DFT results

According to DFT-PBEsol, anatase-phase TiO<sub>2</sub> in which 1 Sr and 2 Ta replace Ti atoms in a cell of 8 formula units (most stable of the configurations tested, unstressed, P1 space group, axes in the ideal anatase setting with a ≤ b) (remark: not checked against measurements; includes local shifts around the defects) has a mean polar displacement Δ_Ti along a of 0.007 Å, an avg. Ti polar shift ∥ b of 0.015 Å and a polar displacement parallel to c averaged over titanium sites of 0.084 Å. According to DFT (LDA), SrTiO<sub>3</sub> perovskite with 1 Ti on Sr sites and 1 strontium vacancy per 4 f.u. (most favorable arrangement found, cell and ions relaxed, space group P1, referred to pseudo-cubic axes a ≤ b ≤ c) (remark: not checked against measurements; omits the quantum motion that keeps real SrTiO3 non-polar; includes local shifts around the defects) has a mean polar displacement Δ_Ti along a of 0.110 Å, an avg. Ti polar shift ∥ b of 0.098 Å, a polar displacement parallel to c averaged over titanium sites of 0.458 Å and a formal-charge ionic polarization of 72.6 μC/cm². According to r2SCAN+rVV10, rutile TiO2 with 1 Al for Ti and 1 F for O in 8 formula units (lowest arrangement found, (101) film clamped to the lattice of RuO2, space group P1, the ideal rutile cell's axes) (remark: not checked against measurements; for one orientation of the dopants; undoped rutile TiO2 comes out much too soft; includes local shifts around the defects) has a mean polar displacement Δ_Ti along a of 0.010 Å, an avg. Ti polar shift ∥ b of 0.012 Å, a polar displacement parallel to c averaged over titanium sites of 0.051 Å and a formal-charge ionic polarization of 9.0 μC/cm². At the r2SCAN+rVV10 level, perovskite SrTiO<sub>3</sub> with 1 In substituting for Ti and 1 H interstitial per 4 formula units (most favorable arrangement found, cell and ions relaxed, space group P1, referred to pseudo-cubic axes a ≤ b ≤ c) (remark: not checked against measurements; omits the quantum motion that keeps real SrTiO3 non-polar; includes local shifts around the defects) shows a mean polar displacement Δ_Ti along a of 0.008 Å, an avg. Ti polar shift ∥ b of 0.040 Å and a polar displacement parallel to c averaged over titanium sites of 0.114 Å. According to DFT (LDA), anatase-phase TiO<sub>2</sub> in which 1 N and 1 F replace O atoms in a cell of 8 formula units (lowest arrangement found, stress-free, space group Cmm2, the ideal anatase cell's axes a ≤ b) (remark: not checked against measurements; includes local shifts around the defects) has a mean polar displacement Δ_Ti along a of 0.000 Å, an avg. Ti polar shift ∥ b of 0.000 Å, a polar displacement parallel to c averaged over titanium sites of 0.021 Å and a formal-charge ionic polarization of 3.8 μC/cm². At the DFT-PBEsol level, perovskite-type SrTiO<sub>3</sub> in which barium replaces 4 of the strontium atoms in 8 formula units (one quasi-random cell, (001) film clamped to the lattice of SrVO3, space group P42mc, pseudocubic axes a ≤ b) (remark: not checked against measurements; for one orientation of the dopants; omits the quantum motion that keeps real SrTiO3 non-polar; includes local shifts around the defects) shows a mean polar displacement Δ_Ti along a of 0.000 Å, an avg. Ti polar shift ∥ b of 0.000 Å and a polar displacement parallel to c averaged over titanium sites of 0.271 Å. According to DFT (LDA), Al-doped rutile TiO<sub>2</sub> with 2 Al replacing Ti and 1 O vacancy per 16 formula units (lowest arrangement found, (100) film at -1% biaxial strain, space group Cm, the ideal rutile cell's axes) (remark: not checked against measurements; the rutile cell can't hold a distortion that may lower it; undoped rutile TiO2 comes out much too soft; includes local shifts around the defects) has a mean polar displacement Δ_Ti along a of 0.035 Å, an avg. Ti polar shift ∥ b of 0.033 Å, a polar displacement parallel to c averaged over titanium sites of 0.000 Å and a formal-charge ionic polarization of 7.9 μC/cm². According to DFT-PBEsol, rutile TiO<sub>2</sub> with 1 Ti replaced by Be and 2 O by F in a supercell of 8 formula units (most stable ordering identified (Cm), optimized at zero stress, undistorted rutile axes labeled so that a ≤ b) (remark: not checked against measurements; undoped rutile TiO2 comes out much too soft; includes local shifts around the defects) has a mean polar displacement Δ_Ti along a of 0.053 Å, an avg. Ti polar shift ∥ b of 0.006 Å and a polar displacement parallel to c averaged over titanium sites of 0.000 Å.